First-principles data

1. PtAl2 (platinum dialuminide) (space group Fm-3m, #225), cleavage fracture on (100) planes, fluorite-type structure, with a stepped cut in a cell of 4.17 × 8.34 Å: r²SCAN (remark: not checked against measurements) Griffith work of fracture after relaxation (both fracture surfaces together, lowest-energy structure identified by r2SCAN) 3.48 J m⁻²
2. neutral aqueous hydrolysis of AlF2(H2O)–OAl(OH)2(H2O) (a cluster mimicking Al2O3) at the Al–O bond, 3 further explicit waters, in pure water, hydrolysis: ωB97M-V/C-PCM//B3LYP-D4 (remark: this method missed its lab check; the metal has fewer neighbors than in many solids, so may react far more easily than its film; the metal may hold too few waters; ωB97M-V's barriers on metals are below measured ones; forms with a further bridge, which can be much lower, were left out) ΔG‡(25 °C, largest rise from reactants or any earlier minimum) 57.0 kJ mol⁻¹, log10 of the Eyring rate constant per bond (s⁻¹) in pure water at 25 °C 2.8
3. amorphous In-Ga-O with In:Ga = 1:1, H atom (of a hydroxyl; nearest O at 1.002 and 1.55 Å; its O has Ga at 1.88 Å (which has 4 O), Ga at 1.96 Å (6 O)) at interstitial H (charge -1; as a hydroxyl; nearest metals Ga at 2.4 Å, Ga at 2.4 Å, Ga at 2.6 Å, In at 2.9 Å and In at 3.1 Å): HSE06 on r²SCAN geometries (remark: such values missed their lab check, which had only other elements; a learned potential made the glass; it may ionize in a larger cell; metals trap two of the electrons, and in HSE06 such forms are almost never as stable as charge +1; includes a lasting rearrangement of the glass) ²H quadrupolar coupling constant (C_Q) 0.177 MHz, electric field gradient asymmetry parameter 0.11
4. hole-induced peroxide defect (self-trapped holes, net charge +2) in underdense amorphous InGaZnO4 (5.24 g/cm³), on atoms within a few Å of an O site at the top of the valence band, originally bonded to Zn at 1.83 Å, Zn at 1.90 Å, In at 2.11 Å, Fermi level at the conduction band minimum, against the perfect film: HISS (remark: a learned potential made the glass; not checked against measurements, and a related check on crystals missed; one site in one model) E^f (q = +2) 5.18 eV
5. Zr5Sn3C (space group P63/mcm, #193), r2SCAN structure: PBEsol + Boltzmann transport with a constant mean free path (remark: not checked against measurements) [ρ(B) − ρ(0)]/ρ(0) (orbital, B ⊥ J, mean of three axes, Bλ = 100 T nm) 2.9 %, [ρ(B) − ρ(0)]/ρ(0) (orbital, B ⊥ J, mean of three axes, Bλ = 1000 T nm) 63 %, longitudinal Lorentz-force magnetoresistance Δρ/ρ0 (three-axis mean, B × mean free path = 100 T nm) 1.6 %, longitudinal Lorentz-force magnetoresistance Δρ/ρ0 (three-axis mean, B × mean free path = 1000 T nm) 23 %
6. bare monoclinic HfO2(-111), reaction HfCl4 → HfCl3* + Cl* (dissociative adsorption), 1.31 nm² cell: rev-vdW-DF2//r²SCAN+rVV10 (remark: r2SCAN+rVV10 missed its lab check on barriers; a lower path may exist) transition-state energy relative to the adsorbed state 0.74 eV, ETS relative to separated reactants -2.15 eV, reverse activation barrier Ea(rev) 0.41 eV
7. zinc-blende gallium arsenide (space group F-43m, #216), Si-on-As substitution, charge -1, no free-carrier scattering, 1e20 defects/cm³: HSE06 (partly with r²SCAN force constants) + T-matrix and Boltzmann transport (remark: the same calculation in r2SCAN missed its lab check on dopants that give free carriers) κ_lat at 300 K with the defects modeled as pure mass disorder 41.2 W/(m·K)
8. wurtzite AlN with C replacing N at the 180° domain wall on (11-20), the armchair inversion boundary, charge -1, one defect per 107 Å² of wall: r²SCAN on r²SCAN+rVV10 geometries (remark: not checked against measurements; uncorrected for its images' field, which can attract the wall) trapping energy of the defect at the domain wall, positive if attractive -0.006 eV, defect energy offset between the two domains, magnitude 0.000 eV
9. fcc Cu(001) / Al-terminated CsCl-type RuAl(001) junction, listed from the bottom up, matched at 13:10 surface cells, strained by up to 1.7%, each crystal's close-packed rows turned from the last one's by 15°: LAK + Landauer transport (remark: the same calculation in r2SCAN missed its lab check on sharp joins of pure metals; an idealized interface) specific resistance 1.10 fΩ m², R̄ (incident from bottom Cu) 53.7 %, average reflection probability of electrons arriving from the overlying RuAl 58.0 %, Landauer–Büttiker conductance per unit area 0.5071 ×10¹⁵ S/m²
10. wurtzite Al0.67Sc0.33N containing 8.33 at.% boron relative to total cations, (0001) film at +3% biaxial strain, one quasi-random Al28Sc16B4N48 cell: LDA (remark: not checked against measurements) √(C33^D/ρ) 7.82 km s⁻¹
11. reaction TaBr4(g) → TaBr3(g) + Br(g): ωB97M-V//ωB97X-D3(BJ) (remark: not checked against measurements; a ground state's spin is unsure) BDE at 0 K 3.72 eV
12. amorphous 3:1:2 indium-gallium-zinc oxide, O atom (bonded to 2 In, 1 Ga and 1 Zn; 3.97 Å from the defect) at an O vacancy (charge +2; the missing O was bonded to 4 In; nearest metals In at 2.0 Å, In at 2.3 Å, In at 2.4 Å, In at 2.4 Å and Ga at 3.3 Å): LAK on r²SCAN geometries (remark: such values missed their lab check; a learned potential made the glass; includes a lasting rearrangement of the glass) ¹⁷O QCC (C_Q) 3.20 MHz